DFT results

- Y$_2$ZnAl [P4/mmm, no. 123], (110)-oriented surface, 5.0 Å film: r2SCAN+SOC work function φ 3.36 eV
- Nb5Ni, (010) film, about 13 Å thick ({110} on the underlying cubic axes), with Ti for the outermost Nb: hybrid DFT (HSE06) work function φ 4.39 eV